Relaxed structures from a DFT study of interstitial O near the interface of SiO2 on Si0.75Ge0.25(001) strained to Si

They can include metastable forms and reference structures, such as a clean host or a free molecule. Learned potentials proposed many of the starting structures, and made any amorphous part.

A periodic cell (Ge40H12O139Si226, charge -1, net moment 1 μB), relaxed in HSE06:
417
Lattice="10.8886 10.8886 0 -10.8886 10.8886 0 0.5327 0.1803 30.2467" pbc="T T T"
O -8.051 8.195 0.184
O 2.826 8.191 0.181
O -2.568 2.713 0.297
O -2.539 13.596 0.272
Si 1.668 7.097 0.617
Si 4.422 15.01 0.65
Si 1.691 17.984 0.631
Si -6.933 9.317 0.654
Si 3.945 9.311 0.658
Si -9.608 12.145 0.704
Si 1.298 12.141 0.727
Si -6.486 14.987 0.653
Si -3.421 7.37 0.786
Si -1.721 9.094 0.756
Si -3.617 12.447 0.765
Si 7.251 12.452 0.8
Si -3.425 18.253 0.795
Si -1.732 19.978 0.773
Si -1.46 3.781 0.893
Si -1.417 14.65 0.87
Si 2.824 5.411 1.861
Si 2.844 16.308 1.872
Si -2.578 5.522 2.013
Si -5.29 8.201 1.958
Si 0.104 8.195 1.985
Si 5.591 8.195 1.963
Si -8.061 10.921 1.979
Si 2.833 10.911 1.999
Si -2.552 16.397 1.988
Si 0.108 19.082 1.985
Si -2.575 10.845 2.093
Si 8.303 10.841 2.111
Si -5.2 13.636 2.053
Si 5.676 13.649 2.072
Si 0.063 2.596 2.181
Si 0.077 13.479 2.198
Si 1.511 4.063 3.318
Si -6.671 6.783 3.271
Si 4.207 6.773 3.268
Si -6.672 12.288 3.325
Si 4.213 12.289 3.339
Si 1.523 14.955 3.323
Si -3.903 4.145 3.414
Si -1.183 6.806 3.388
Si -9.41 9.55 3.35
Si 1.476 9.542 3.358
Si 6.862 9.547 3.417
Si -4.017 9.555 3.403
Si -3.888 15.025 3.395
Si -1.18 17.689 3.387
Si -1.264 12.161 3.524
Si 9.622 12.167 3.523
Si -8.009 8.173 4.661
Si -2.582 8.194 4.709
Si 2.875 8.166 4.666
Si -8.006 13.647 4.712
Si 2.882 13.647 4.723
Ge -5.345 16.334 4.74
Si -2.583 19.073 4.717
Si -2.576 2.755 4.78
Ge 0.15 5.407 4.756
Ge 0.131 10.817 4.844
Ge -5.368 10.911 4.779
Ge 5.518 10.914 4.792
Si -2.571 13.639 4.778
Ge 0.157 16.295 4.759
Ge 5.533 16.341 4.75
Ge 0.132 21.71 4.84
Ge -3.942 6.847 6.129
Ge 1.536 6.829 6.132
Si -6.719 9.503 6.128
Si 4.159 9.506 6.135
Ge -9.367 12.287 6.147
Ge 1.519 12.284 6.15
Si -6.692 14.971 6.148
Ge -3.943 17.727 6.145
Ge 1.544 17.72 6.13
Si -1.224 4.066 6.167
Si -1.274 9.48 6.187
Ge -3.954 12.296 6.172
Ge 6.933 12.304 6.179
Si -1.217 14.946 6.168
Si 4.195 14.974 6.155
Si -1.271 20.371 6.188
Si 0.124 2.737 7.545
Si -2.586 5.442 7.497
Si 2.875 5.447 7.537
Si -5.334 8.197 7.515
Si 0.113 8.158 7.526
Si 5.543 8.202 7.522
Si -8.032 10.872 7.512
Si -2.589 10.884 7.541
Si 2.848 10.877 7.526
Si 8.3 10.893 7.542
Si -5.337 13.649 7.537
Si 5.551 13.662 7.546
Si -2.574 16.315 7.509
Si 2.88 16.337 7.543
Si 0.122 19.047 7.523
Si 0.129 13.617 7.553
Si -6.704 12.271 8.846
Si 1.509 4.077 8.879
Si -1.257 6.804 8.858
Si 4.198 6.843 8.897
Si -3.962 9.529 8.881
Si 1.476 9.52 8.872
Si 6.918 9.545 8.88
Si -1.249 12.262 8.904
Si 4.182 12.285 8.852
Si 9.637 12.28 8.903
Si -3.933 14.971 8.878
Si 1.523 14.958 8.882
Si 6.953 15 8.88
Si -1.234 17.685 8.861
Si 4.218 17.729 8.895
Si 1.493 20.408 8.865
Ge 0.093 5.423 10.237
Si -2.587 8.171 10.226
Ge -5.362 10.904 10.236
Ge 5.523 10.932 10.247
Si -8.011 13.625 10.24
Ge 0.127 16.302 10.247
Si -2.589 19.059 10.194
Si 2.838 8.211 10.262
Ge 0.111 10.868 10.287
Si -2.59 13.633 10.274
Si 2.887 13.633 10.267
Si 8.296 13.671 10.27
Ge -5.312 16.335 10.258
Ge 5.582 16.346 10.291
Si 2.868 19.098 10.253
Ge 0.125 21.768 10.259
Si 4.207 4.071 11.641
Ge 1.467 6.815 11.64
Si 9.613 9.494 11.592
Si 4.153 9.592 11.649
Ge 1.54 17.687 11.638
Si -1.238 4.09 11.687
Ge 6.97 6.845 11.658
Ge -3.917 6.859 11.707
Si -1.28 9.483 11.65
Si -6.723 9.583 11.666
Ge -9.352 12.271 11.664
Ge -4.003 12.289 11.665
Ge 1.54 12.261 11.671
Ge 6.879 12.353 11.663
Si -1.228 14.957 11.664
Si 4.226 14.964 11.686
Si 5.537 8.254 12.943
Si 8.237 10.871 12.893
Si 0.084 19.019 12.94
Si 0.147 2.737 13.021
Si 2.855 5.424 12.98
Si 0.068 8.144 13.04
Si -5.342 8.273 13.011
Si -2.669 10.83 12.975
Si 0.148 13.617 13.019
Si -2.552 16.327 13.034
Si -2.553 5.456 13.092
Si -8.024 10.916 13.123
Si 2.861 10.913 13.136
Si -5.374 13.647 13.091
Si 2.917 16.328 13.057
Si 5.521 13.674 13.172
Si 4.158 6.904 14.23
Si -1.279 12.188 14.22
Si 9.61 12.19 14.2
Si 6.882 9.601 14.298
Si 1.427 20.336 14.293
Si 1.545 4.069 14.383
Si 1.462 9.455 14.371
Si -4.026 9.58 14.449
Si 1.552 14.946 14.383
Si -3.933 14.991 14.373
Si -1.214 17.716 14.384
Si 4.256 17.793 14.366
Si -1.254 6.837 14.497
Si -6.717 12.333 14.549
Si 6.981 15.03 14.48
Si 4.177 12.293 14.584
Ge 5.653 5.688 15.568
Si 8.291 8.284 15.587
Si 0.003 10.79 15.592
Si 10.883 10.763 15.55
Si -2.514 13.581 15.626
Si 2.904 8.194 15.735
Si 8.387 13.544 15.657
Ge 0.196 16.335 15.75
Si 2.807 19.077 15.704
Ge 0.208 5.441 15.787
Ge -5.124 5.745 15.824
Si -2.639 8.262 15.814
Si 3.007 2.993 15.942
Ge 5.593 10.867 15.882
Ge -5.303 11.002 15.95
Si 2.99 13.861 15.948
O 1.039 0.891 16.297
O 1.007 11.869 16.304
Si -0.812 3.637 16.939
Si -0.878 14.601 16.946
Si 4.201 4.65 17.03
Ge 6.966 7.03 17.016
Si 9.389 9.743 17.017
Si 1.822 6.621 17.085
Si -6.922 9.646 17.1
Si -1.508 9.827 17.101
Si 7.297 12.046 17.078
Si 4.192 15.496 17.066
Si 1.795 17.474 17.091
Si 4.324 9.34 17.213
Si -3.564 12.204 17.18
Si 0.793 2.015 17.436
O 2.302 2.621 17.428
O 2.255 13.582 17.447
Ge -3.963 7.178 17.489
Si 0.742 12.98 17.455
O 3.006 5.62 17.61
O 8.373 10.911 17.584
O 3.017 16.513 17.612
O -2.523 11.013 17.652
H -7.868 10.544 17.815
H 3.377 10.239 17.956
H -1.433 15.038 18.243
H -1.28 4.014 18.284
O 5.007 14.888 18.338
O -5.831 14.989 18.295
O -0.893 19.848 18.317
O 1.061 7.255 18.38
O -0.942 9.007 18.408
O 6.802 12.925 18.363
O -3.917 13.197 18.44
O 1.046 18.058 18.405
Si -5.544 8.575 18.609
O 0.317 1.252 18.781
O 0.252 12.178 18.772
Si 5.902 8.212 18.862
Si -0.282 7.711 19.137
Si 6.308 14.286 19.074
Si -4.538 14.539 19.14
O -3.362 4.478 19.153
O -1.32 6.452 19.18
Si -0.268 18.612 19.156
O -3.485 15.766 19.32
Si -2.89 6.028 19.375
O 5.995 9.796 19.431
O -4.912 9.854 19.446
O -1.338 17.41 19.351
O 4.706 7.464 19.74
O -6.123 7.56 19.772
O 7.206 7.604 19.795
Si -2.828 17.138 19.953
Si 0.051 1.308 20.369
Si 0.012 12.166 20.362
O 0.133 8.177 20.629
O 5.835 13.929 20.56
O -5.065 14.118 20.601
O 0.253 19.162 20.585
O 9.357 12.128 20.749
O -1.567 12.113 20.763
O 0.682 2.692 20.875
Si 5.708 10.34 20.923
Si -5.238 10.446 20.921
O -6.195 11.739 20.898
O 0.668 13.518 20.912
O -3.146 6.319 20.967
O 0.682 10.807 20.953
O -10.145 10.882 21.031
O 4.674 11.589 21.011
O 3.266 13.779 21.23
O -7.625 13.873 21.276
Si 4.681 7.589 21.351
Si -6.314 7.72 21.376
Si 4.727 13.149 21.432
Si -6.151 13.269 21.431
Si 0.035 9.467 21.594
O -3.851 10.909 21.58
O 7.072 10.924 21.555
O 1.663 15.848 21.611
O -2.677 16.887 21.553
Si 0.092 20.398 21.6
O 1.636 5.014 21.665
O 3.063 18.178 21.738
Si 1.791 3.393 21.804
O 3.158 7.266 21.802
O 5.091 9.104 21.784
O -5.988 9.267 21.753
O 9.396 9.747 21.826
Si 8.619 11.162 21.834
Si 1.814 14.227 21.787
O -1.537 9.752 21.883
Si -2.303 11.174 21.867
O 5.667 6.541 22.097
O -5.329 6.768 22.225
Si -3.862 6.125 22.41
Si 2.35 16.973 22.543
Si 2.393 6.1 22.592
Si -3.82 16.898 22.688
O -3.951 4.566 22.857
O 0.775 9.173 22.99
O -5.654 13.321 22.972
O 5.225 13.376 22.961
O 0.784 20.061 23.014
O -3.96 15.376 23.21
O 1.486 2.856 23.294
O 8.763 11.822 23.296
O -2.186 11.883 23.308
O 1.547 13.727 23.295
O 3.504 5.243 23.4
O 3.492 16.167 23.357
O -3.117 6.93 23.604
O 1.32 17.579 23.623
O 1.386 6.731 23.681
Si 6.19 14.362 23.802
O -3.401 17.856 23.925
H 1.985 14.147 24.039
Si -4.788 14.238 23.981
H 1.849 3.306 24.061
Si 0.615 18.93 24.15
Si 0.688 8.094 24.182
O -0.932 18.604 24.395
O -0.836 7.763 24.536
O 7.212 13.438 24.643
Si 8.097 12.088 24.729
Si -2.803 12.033 24.782
O -3.808 13.29 24.837
Si 3.86 5.066 24.949
O 5.313 15.184 24.89
Si 3.925 15.991 24.887
Si -2.262 7.181 24.952
O -5.765 14.972 25.036
Si -2.303 18.133 25.067
O -3.614 10.677 25.166
O 7.206 10.797 25.184
O 1.399 8.683 25.49
O 2.729 15.105 25.539
O 1.262 19.443 25.526
O 2.571 4.307 25.577
O 4.141 6.505 25.609
O 4.082 17.428 25.586
O -2.092 5.765 25.738
O -1.564 12.323 25.779
O 9.311 12.342 25.765
O -2.074 16.735 25.861
O -2.936 8.264 25.963
O -5.441 8.801 25.992
O 5.523 8.78 25.986
H -8.138 10.546 26.004
O 8.08 8.431 26.056
H 2.894 10.616 26.136
Si -3.979 9.484 26.195
Si 6.932 9.568 26.21
O 0.766 13.57 26.4
O 0.741 2.664 26.464
Si 2.085 20.288 26.63
Si -6.359 7.645 26.675
Si 4.602 7.63 26.675
Si 2.194 9.443 26.669
Si 2.034 14.46 26.845
Si -0.759 2.219 26.912
Si 2.002 3.571 26.892
Si -0.717 13.111 26.895
Si -1.903 5.18 27.233
O -1.548 3.595 27.273
O -7.678 8.386 27.251
O 3.288 8.378 27.259
O -1.497 14.489 27.273
Si -1.876 16.069 27.313
O -7.725 13.539 27.523
O 3.129 13.528 27.57
O -3.957 10.165 27.673
O 6.917 10.221 27.694
O -5.537 15.039 27.704
O 5.31 15.053 27.67
O -5.526 6.839 27.818
O 5.437 6.83 27.82
O 1.142 9.943 27.799
O 1.63 15.667 27.826
O 1.071 20.839 27.768
O 1.626 4.73 27.936
O -0.69 6.018 27.934
O -3.284 5.409 28.033
O -5.515 12.332 28.003
O 5.361 12.359 28.016
O -0.686 16.911 28.04
O 10.305 12.042 28.125
O -0.505 12.05 28.107
O -3.25 16.241 28.133
Si -6.301 13.72 28.258
Si 4.566 13.738 28.268
Si 6.03 16.349 28.348
Si -4.831 16.333 28.388
Si -4.719 11.12 28.736
Si 0.571 5.541 28.837
Si 0.168 10.745 28.809
Si 11.009 10.743 28.806
Si 6.143 11.149 28.761
Si 0.623 16.405 28.843
O -0.938 9.723 29.42
O 9.922 9.715 29.436
O 1.382 6.752 29.532
O 1.441 17.604 29.543
H -3.163 7.302 29.6
O -5.761 10.203 29.567
O 5.098 10.218 29.574
H -3.174 18.21 29.607
O -3.643 11.833 29.7
O 7.209 11.849 29.74
O -6.5 14.028 29.839
O 4.388 14.057 29.845
O -0.012 4.515 29.92
O 0.097 15.328 29.913
H 2.352 2.369 29.959
H 2.378 13.252 29.987
O -5.107 16.25 29.987
O 5.81 16.245 29.956
O -9.931 11.217 30.1
O 0.972 11.216 30.124

A periodic cell (Ge40H12O139Si226, charge -2), relaxed in HSE06:
417
Lattice="10.8886 10.8886 0 -10.8886 10.8886 0 0.5327 0.1803 30.2467" pbc="T T T"
O -8.046 8.194 0.183
O 2.826 8.19 0.178
O -2.57 2.714 0.296
O -2.534 13.594 0.269
Si 1.669 7.096 0.615
Si -6.487 14.985 0.645
Si 1.696 17.984 0.634
Si -6.928 9.317 0.654
Si 3.946 9.31 0.658
Si -9.607 12.141 0.699
Si 1.298 12.14 0.729
Si 4.425 15.008 0.65
Si -3.419 7.369 0.787
Si -1.719 9.093 0.756
Si -3.614 12.446 0.762
Si 7.251 12.451 0.801
Si -3.424 18.252 0.794
Si -1.73 19.976 0.771
Si -1.464 3.781 0.896
Si -1.413 14.648 0.873
Si 2.825 5.409 1.858
Si 2.848 16.308 1.874
Si -2.58 5.521 2.016
Si -5.289 8.201 1.96
Si 0.106 8.194 1.985
Si 5.592 8.194 1.963
Si -8.06 10.921 1.977
Si 2.832 10.91 1.999
Si -5.2 13.635 2.048
Si -2.551 16.397 1.986
Si 0.109 19.081 1.984
Si -2.573 10.844 2.093
Si 8.305 10.84 2.109
Si 5.676 13.647 2.074
Si 0.063 2.593 2.178
Si 0.078 13.477 2.203
Si 1.51 4.062 3.315
Si -6.67 6.784 3.274
Si 4.207 6.773 3.268
Si -9.411 9.551 3.35
Si -6.672 12.289 3.323
Si 4.212 12.288 3.34
Si 1.524 14.956 3.325
Si -3.905 4.145 3.417
Si -1.183 6.807 3.389
Si 1.475 9.542 3.36
Si 6.862 9.548 3.418
Si -4.016 9.556 3.404
Si -3.889 15.025 3.393
Si -1.18 17.689 3.387
Si -1.265 12.16 3.527
Si 9.621 12.166 3.523
Si -8.011 8.174 4.662
Si -2.581 8.196 4.709
Si 2.875 8.166 4.667
Si -8.006 13.649 4.711
Si 2.882 13.648 4.726
Ge -5.345 16.334 4.74
Si -2.584 19.074 4.718
Si -2.577 2.756 4.782
Ge 0.151 5.407 4.756
Ge 0.131 10.817 4.847
Ge -5.368 10.913 4.779
Ge 5.517 10.915 4.794
Si -2.573 13.64 4.778
Ge 0.157 16.296 4.761
Ge 5.533 16.343 4.754
Ge 0.131 21.711 4.841
Ge 1.535 6.83 6.134
Ge -3.941 6.851 6.13
Si -6.722 9.506 6.128
Si 4.158 9.507 6.137
Ge -9.369 12.29 6.148
Si -6.694 14.972 6.149
Ge -3.944 17.729 6.146
Ge 1.543 17.723 6.134
Si -1.226 4.068 6.168
Si -1.276 9.481 6.19
Ge -3.956 12.298 6.174
Ge 1.518 12.286 6.153
Ge 6.932 12.306 6.183
Si -1.219 14.948 6.169
Si 4.193 14.977 6.159
Si -1.273 20.373 6.19
Si 0.122 2.741 7.547
Si -2.587 5.445 7.499
Si 2.875 5.449 7.539
Si -5.336 8.2 7.514
Si 0.111 8.159 7.529
Si 5.542 8.204 7.525
Si -8.034 10.876 7.514
Si -2.59 10.888 7.544
Si 2.847 10.879 7.529
Si 8.299 10.894 7.546
Si -5.34 13.652 7.54
Si -2.576 16.317 7.511
Si 2.877 16.34 7.547
Si 0.119 19.05 7.526
Si 0.126 13.62 7.556
Si 5.55 13.665 7.55
Si -6.707 12.276 8.849
Si 1.507 4.081 8.881
Si -1.257 6.805 8.863
Si 4.197 6.846 8.901
Si -3.968 9.532 8.881
Si 1.473 9.523 8.874
Si 6.915 9.547 8.885
Si -1.252 12.266 8.908
Si 4.18 12.289 8.857
Si 9.636 12.283 8.905
Si -3.937 14.976 8.882
Si 1.517 14.962 8.886
Si 6.954 15.003 8.883
Si -1.238 17.689 8.865
Si 4.218 17.733 8.896
Si 1.491 20.413 8.867
Ge 0.095 5.426 10.244
Si -2.593 8.175 10.224
Ge -5.364 10.909 10.239
Si -8.013 13.631 10.244
Si -2.594 19.06 10.201
Si 2.836 8.217 10.264
Ge 0.108 10.873 10.291
Ge 5.521 10.937 10.252
Si -2.593 13.64 10.278
Si 2.881 13.637 10.271
Si 8.296 13.674 10.274
Ge -5.312 16.341 10.266
Ge 0.12 16.305 10.253
Ge 5.579 16.349 10.293
Si 2.867 19.102 10.253
Ge 0.122 21.772 10.264
Si 4.204 4.077 11.645
Ge 1.47 6.819 11.646
Si -1.289 9.488 11.65
Si 9.61 9.499 11.595
Ge 1.537 17.694 11.637
Si -1.233 4.088 11.693
Ge -3.917 6.86 11.708
Ge 6.966 6.852 11.672
Si -6.727 9.588 11.668
Si 4.149 9.597 11.652
Ge -9.352 12.275 11.668
Ge -4.01 12.298 11.668
Ge 1.534 12.268 11.68
Ge 6.883 12.354 11.669
Si -1.241 14.969 11.674
Si 4.222 14.966 11.689
Si 8.232 10.867 12.903
Si 0.077 19.018 12.94
Si 0.152 2.737 13.035
Si 2.866 5.44 12.99
Si 0.059 8.15 13.035
Si -5.344 8.276 13.009
Si 5.527 8.265 12.951
Si -2.674 10.84 12.976
Si 0.137 13.626 13.024
Si -2.552 5.456 13.094
Si -8.026 10.922 13.13
Si 2.856 10.916 13.141
Si -5.372 13.662 13.097
Si -2.561 16.335 13.057
Si 2.909 16.33 13.056
Si 5.516 13.673 13.174
Si -1.301 12.209 14.23
Si 9.614 12.18 14.209
Si 4.164 6.915 14.253
Si 6.876 9.602 14.311
Si 1.42 20.339 14.289
Si 1.558 4.077 14.386
Si 1.445 9.46 14.369
Si -4.029 9.585 14.447
Si -3.971 15.028 14.402
Si 1.535 14.962 14.388
Si -1.241 17.753 14.399
Si 4.254 17.795 14.361
Si -1.25 6.836 14.498
Si 6.983 15.027 14.478
Si -6.716 12.346 14.55
Si 4.178 12.292 14.592
Ge 5.709 5.792 15.616
Si 8.228 8.265 15.625
Si 10.876 10.745 15.571
Si -0.009 10.804 15.583
Si -2.538 13.609 15.634
Si 2.898 8.22 15.734
Si 8.385 13.536 15.659
Ge 0.17 16.355 15.749
Si 2.803 19.077 15.695
Ge 0.216 5.443 15.793
Ge -5.126 5.743 15.816
Si -2.638 8.265 15.808
Ge 5.572 10.848 15.896
Ge -5.305 11.008 15.949
Si 2.979 13.864 15.939
Si 3.038 3.025 15.953
O 1.042 0.875 16.306
O 0.997 11.882 16.292
Si -0.807 3.63 16.932
Si 4.247 4.699 17.03
Si 9.364 9.717 17.02
Si -0.896 14.623 16.951
Si 1.835 6.633 17.084
Si -6.925 9.645 17.092
Si -1.509 9.832 17.096
Si 7.289 12.031 17.075
Si 4.186 15.495 17.055
Si 1.79 17.475 17.082
Ge -3.638 17.688 17.144
Si 4.311 9.321 17.248
Si -3.567 12.21 17.187
Si 0.808 2.014 17.43
O 2.313 2.627 17.42
Si 0.728 12.996 17.44
O 2.246 13.59 17.44
Ge -3.966 7.18 17.481
O 3.013 5.628 17.611
O 8.387 10.921 17.587
O 3.016 16.517 17.601
O -2.528 11.013 17.651
H -7.869 10.539 17.814
H 3.34 10.263 17.915
H -1.269 4.009 18.28
O 5.003 14.889 18.328
O -5.785 15.03 18.299
H -1.427 15.034 18.264
O -0.919 19.817 18.324
O 1.064 7.255 18.384
O -0.942 9.008 18.402
O 6.798 12.923 18.357
O 1.06 18.071 18.4
O -3.929 13.178 18.462
Si -5.549 8.573 18.603
O 0.348 1.263 18.791
Si 5.98 8.152 18.792
O 0.239 12.187 18.758
O -3.364 4.477 19.138
Si -0.284 7.709 19.128
Si 6.306 14.284 19.06
O -1.322 6.45 19.169
Si -4.53 14.528 19.172
Si -0.252 18.607 19.17
Si -2.892 6.025 19.362
O 6.06 9.753 19.392
O -4.925 9.851 19.451
O -3.436 15.685 19.463
O -1.263 17.378 19.453
O 4.767 7.42 19.7
O -6.123 7.553 19.766
O 7.247 7.569 19.845
Si -2.783 17.109 19.992
Si 0.002 12.165 20.346
Si 0.052 1.322 20.37
O 5.833 13.936 20.55
O 0.114 8.171 20.63
O -5.121 14.08 20.602
O 0.313 19.202 20.569
O 9.355 12.119 20.731
O -1.577 12.117 20.755
O 0.64 2.722 20.886
Si 5.741 10.305 20.867
Si -5.249 10.433 20.928
O 0.666 10.802 20.933
O -6.235 11.705 20.93
O 0.668 13.505 20.912
O -3.141 6.306 20.96
O 4.71 11.565 20.953
O -10.13 10.917 21.061
O 3.271 13.736 21.226
Si 4.724 7.565 21.3
O -7.669 13.834 21.312
Si -6.308 7.701 21.37
Si 4.742 13.115 21.405
Si -6.19 13.24 21.448
O 7.084 10.902 21.542
O 1.642 5.029 21.646
Si 0.018 9.468 21.583
O -3.865 10.92 21.578
O 1.682 15.825 21.599
O -2.634 16.887 21.61
Si 0.12 20.415 21.599
O 5.112 9.085 21.74
O 3.067 18.164 21.735
Si 1.756 3.409 21.813
O 3.193 7.255 21.757
O -5.972 9.24 21.765
O 9.42 9.741 21.819
Si 8.627 11.146 21.816
Si 1.824 14.203 21.778
O -1.552 9.757 21.878
Si -2.315 11.182 21.858
O 5.681 6.523 22.098
O -5.328 6.74 22.216
Si -3.859 6.104 22.399
Si 2.349 16.958 22.531
Si 2.417 6.112 22.561
Si -3.811 16.885 22.699
O -3.947 4.546 22.85
O 5.242 13.339 22.938
O 0.758 9.188 22.984
O -5.678 13.303 22.986
O 0.8 20.064 23.02
O -3.968 15.358 23.216
O 1.421 2.911 23.312
O 8.771 11.809 23.282
O -2.196 11.891 23.301
O 1.555 13.715 23.292
O 3.505 5.24 23.388
O 3.489 16.16 23.357
O -3.117 6.912 23.597
O 1.307 17.565 23.601
O 1.419 6.755 23.654
Si 6.193 14.334 23.783
H 1.99 14.144 24.032
Si -4.805 14.227 23.982
O -3.424 17.834 23.96
H 1.8 3.363 24.069
Si 0.61 18.918 24.136
Si 0.692 8.097 24.165
O -0.942 18.607 24.375
O -0.826 7.734 24.519
O 7.219 13.423 24.634
Si 8.11 12.076 24.714
Si -2.808 12.033 24.777
O -3.828 13.276 24.845
Si 3.857 5.07 24.937
Si -2.256 7.165 24.94
O 5.308 15.149 24.873
Si 3.932 15.975 24.88
O -5.78 14.964 25.038
Si -2.3 18.127 25.068
O -3.603 10.666 25.163
O 7.224 10.787 25.184
O 1.389 8.688 25.482
O 2.73 15.102 25.54
O 1.256 19.405 25.525
O 2.561 4.331 25.58
O 4.149 6.509 25.594
O 4.106 17.41 25.583
O -2.092 5.752 25.732
O 9.326 12.338 25.748
O -1.569 12.332 25.773
O -2.042 16.734 25.865
O -2.926 8.254 25.952
O -5.431 8.791 25.991
O 5.532 8.781 25.987
H -8.148 10.519 25.982
O 8.09 8.423 26.068
H 2.892 10.614 26.128
Si -3.968 9.474 26.19
Si 6.944 9.562 26.211
O 0.767 13.567 26.4
O 0.749 2.664 26.462
Si 2.081 20.262 26.617
Si -6.349 7.632 26.67
Si 4.606 7.629 26.665
Si 2.191 9.441 26.659
Si 2.035 14.458 26.844
Si -0.75 2.211 26.901
Si 2.009 3.572 26.888
Si -0.718 13.11 26.892
Si -1.897 5.168 27.227
O -7.673 8.369 27.239
O 3.288 8.375 27.244
O -1.544 3.583 27.269
O -1.491 14.489 27.283
Si -1.867 16.07 27.318
O -7.711 13.537 27.503
O 3.131 13.528 27.571
O -3.949 10.156 27.669
O 6.922 10.22 27.695
O -5.521 15.032 27.698
O 5.317 15.048 27.668
O -5.517 6.834 27.819
O 5.433 6.825 27.814
O 1.145 9.939 27.797
O 1.628 15.665 27.823
O 1.074 20.821 27.76
O -0.679 6.006 27.921
O 1.636 4.713 27.953
O -3.275 5.401 28.032
O -5.508 12.326 27.999
O 5.361 12.355 28.016
O -0.507 12.042 28.099
O 10.313 12.03 28.111
O -3.246 16.248 28.127
O -0.685 16.91 28.059
Si -6.292 13.716 28.248
Si 4.569 13.735 28.267
Si 6.039 16.342 28.348
Si -4.828 16.333 28.382
Si -4.711 11.114 28.732
Si 0.575 5.536 28.837
Si 0.171 10.742 28.805
Si 11.015 10.733 28.797
Si 6.146 11.146 28.76
Si 0.63 16.401 28.85
O -0.935 9.719 29.419
O 9.926 9.711 29.433
O 1.383 6.751 29.528
O 1.452 17.599 29.544
H -3.163 7.302 29.601
O -5.753 10.198 29.566
O 5.101 10.215 29.573
H -3.174 18.211 29.606
O -3.635 11.829 29.695
O 7.209 11.849 29.739
O -6.5 14.028 29.828
O 4.39 14.056 29.844
O -0.018 4.521 29.925
O 0.11 15.321 29.92
H 2.353 2.368 29.955
H 2.379 13.254 29.993
O -5.106 16.248 29.98
O 5.817 16.238 29.955
O -9.92 11.211 30.087
O 0.973 11.219 30.118
